Calculated properties

Calculations on substitutional Li on the Mg site in BiMgO(PO4) in P2_1/c with r²SCAN, against HSE06's band edges yield a dopant acceptor level above the valence-band top of 1.20 eV and a defect's deepest level, from the nearer band edge of 1.20 eV.